DFT results

When the tetragonal YNbO4(001) surface (13.6 Å film) is calculated with r²SCAN, the CBM depth below vacuum is 3.38 eV.
We ran r²SCAN+SOC on the (110) surface of CaIrGaSn [Cmc21] (11.8 Å film) and found that its work function φ is 4.47 eV.
When the (0001) surface of Ru3Co [P63/mmc] (8.3 Å film) is calculated with vdW-DF-C09, the DOS near EF (about ±0.2 eV) is 1.181 states/eV per atom.
We ran SG4 on ZrNbVGe6 [#3] and found that its calculated band gap Eg is 0.00 eV.
We ran GGA-PBEsol on the neutral point defect V_Cr in InCr4NiSe8 [#216] (28-atom cell) (remark: doubtful) and found that its DOS near EF (about ±0.4 eV) is 0.453 states/eV per atom, its spin polarization P close to the Fermi level is 57.13 %, its M_tot per cell is 16.18 μB and its largest single-site spin moment (m_max) is 2.814 μB.
We ran r²SCAN on the ScIrGa(100) surface [#62] (6.3 Å film) and found that its surface energy per unit area is 1.57 J m-2.
When Ru2PtNiSi4 [#38] is calculated with r²SCAN, the volume is 13.0 Å³ per atom.
We ran GGA-PBEsol on Pd3C [#167] and found that its DOS near EF (about ±0.4 eV) is 0.415 states/eV per atom.
We ran GGA-PBEsol on the SrAu2Zn2(100) surface [#139] (6.3 Å film) (remark: doubtful) and found that its DOS near EF (about ±0.2 eV) is 0.387 states/eV per atom.
We ran r²SCAN on Hf2AgCu [P4mm] and found that its lattice constant a is 3.340 Å and its cell length c is 6.463 Å.
When the YAgCuIn(110) surface [#216] (7.1 Å film) is calculated with HSE, the DOS near EF (about ±0.2 eV) is 0.564 states/eV per atom.
We ran HSE on the point defect Ir_Si in Co3Si [#194] (1 in 6) and found that its DOS near EF (about ±0.4 eV) is 0.538 states/eV per atom.
We ran r²SCAN+SOC on ordered CaGa0.5Al0.5 [#63] and found that its DOS near EF (about ±0.4 eV) is 0.558 states/eV per atom.
When Ru2IrCo2 [#8] is calculated with GAM, the net spin moment is 0.81 Bohr magnetons per atom.
We ran GW (G0W0 from r²SCAN) on a freestanding sheet of Na2ZrCl6 [#148] (1 layer) and found that its calculated smallest valence-to-conduction band gap at the same k-point is 7.701 eV.
We ran HSE on InCrO3 [Pnma] (remark: not the ground state) and found that its net spin moment is 0.60 Bohr magnetons per atom.
We ran MVS on a (100) slab of BaMgAu2Zn (about 9 Å thick, with Cd for the outermost Au) and found that its work function φ is 3.11 eV.
When the (100) surface of Na2CN2 [C2/m] (14.2 Å film) is calculated with rev-vdW-DF2, the CBM depth below vacuum is 2.05 eV.
We ran PBEsol+D3(BJ) on B2 LaAg and found that its DOS near EF (about ±0.2 eV) is 1.107 states/eV per atom and its average Fermi velocity is 4.424 10⁵ m/s.
When YPt4Ge [#51] is calculated with HISS, the DOS near EF (about ±0.4 eV) is 0.242 states/eV per atom.
We ran r²SCAN on the neutral point defect V_Au in SrLaAuSTe2 [#63] (36-atom cell) and found that its calculated largest energy gap near the Fermi level is 1.201 eV and its calculated gap between the highest occupied and lowest unoccupied levels is 0.000 eV.
We ran HSE on ordered In0.6Ga0.4P [#119] and found that its volume is 23.5 Å³ per atom.
When the neutral point defect V_Ag in ScAgTe2 [#113] (32-atom cell, from the pure elements) is calculated with SevenNet-l3i5 (machine-learned potential), the defect formation energy is 0.07 eV.
We ran TPSS on the neutral point defect V_Ba in Ba2CaBiO6 [#148] (30-atom cell, from the pure elements) (remark: doubtful: it includes the strain energy of another functional's geometry) and found that its defect formation energy is 9.59 eV.